Simulation summary

pristine (001) facet of C54-type TiSi2, surface Si atom (bonded to Si and 4 Ti, and to Ti of the adsorbate; level with the adsorbate-free surface's top heavy atom; one of 2 alike) beside intact adsorbed TiI4, at a coverage of 0.64/nm²
functional: r2SCAN+rVV10
remark: the thin slab distorts; the surface is metastable, as it has a lower form; partly dissociated, with a bond stretched by over 18%
interatomic distance between bonded Si atoms: 2.48 Å
smallest bond length d(Si–Ti): 2.56 Å
maximum bond distance r_max(Si–Ti): 2.82 Å
d(Si–Ti_ads): 2.49 Å

Si(111), with one H on each top Si atom, surface Si atom (bonded to 3 Si, and to S of the adsorbate; level with the adsorbate-free surface's top heavy atom) beside reacted atomic S (turned into SH (with H from the slab, on Si)), coverage 0.87 per nm²
functional: r2SCAN+rVV10
remark: other products may be lower
interatomic distance between bonded Si atoms: 2.35 Å
d(Si–S_ads): 2.16 Å